When MgSc2Se2S2 [C2, no. 5] is calculated with r²SCAN, the mean distance from the Sc site to its 4 nearest neighbours is 2.514 Å.

When MgSc2Se2Te2 [C2, no. 5] is calculated with HSE06, the mean distance from the Sc site to its 4 nearest neighbours is 2.681 Å.